Simulation summary

RbKCdTe2 [I-4m2]; PET-MAD-S 1.6+D3(BJ) (machine-learned potential); atomic volume 37.9 Å³/atom
ordered In0.25Al0.75As0.25Sb0.75 [#160]; PBEsol; frequency of the lowest Γ-point optical mode (negative values denote imaginary frequencies) 32.14 cm⁻¹; directionally averaged lattice thermal conductivity κ_L at 300 K 10.46 W/m·K; lattice contribution to the thermal conductivity normal to the c axis at 300 K 12.70 W/m·K; κ_l,avg (300 K, no isotope scattering) 10.55 W/m·K